{"compound": "Ca2YTaN4", "space_group": "P2/m", "method": "r²SCAN", "occupation n_4d per Y atom": 1.5, "centre of gravity of the occupied Y 4d states with respect to the top of the valence band [eV]": -2.60, "occupation n_5d per Ta atom": 2.7, "centre of gravity of the occupied Ta 5d states with respect to the top of the valence band [eV]": -3.45, "occupation n_2p per N atom": 4.4, "centre of gravity of the occupied N 2p states with respect to the top of the valence band [eV]": -2.38}